{"formula": "MgZn₅S₅Se", "sg": "R3m, no. 160", "xc": "r2SCAN+D4", "computed largest gap near EF [eV]": 2.241, "computed E_LUMO − E_HOMO [eV]": 2.241}
{"formula": "Ni2Mn3O8", "sg": "C2/m", "case": "Fe substituting for Ni, 1 in 8", "xc": "N12", "remark": "doubtful: the moment doesn't fit the electron count, so bands are partly filled on this k-mesh", "computed largest gap near EF [eV]": 0.256, "computed E_LUMO − E_HOMO [eV]": 0.000}
{"formula": "bismuth(III) selenide", "sg": "P2₁/m, no. 11", "case": "neutral bismuth vacancy (site 1 of 2), 40-atom simulation cell", "lab value": "undoped Bi2Se3 (tetradymite, R-3m): band gap 0.27 eV (298 K)", "xc": "r2SCAN", "computed largest gap near EF [eV]": 1.117, "computed E_LUMO − E_HOMO [eV]": 0.000}
{"formula": "CaCuPtO₄", "sg": "Imma, no. 74", "case": "substitutional silver impurity at the copper site, 1 in every 4 substituted", "xc": "PBEsol", "remark": "doubtful: the moment doesn't fit the electron count, so bands are partly filled on this k-mesh", "computed largest gap near EF [eV]": 0.269, "computed E_LUMO − E_HOMO [eV]": 0.000}